Simulation summary

When the cobalt nickel gallium antimonide CoNi12Ga2Sb in I4/mmm is calculated with DFT (r2SCAN), the ΔE_f is -0.1 eV atom⁻¹. When Al8O7Cl8 in Pmm2 is calculated with r²SCAN+rVV10, the ΔE_f is -2.5 eV atom⁻¹. We ran r²SCAN+U on the lithium manganese tin oxide Li2MnSnO4 in P4_1 and found that its ΔE_f is -2.1 eV atom⁻¹. When the scandium tantalum niobium sulfide Sc2TaNb20S40 in P-1 is calculated with DFT (LDA), the ΔE_f is -1.3 eV atom⁻¹.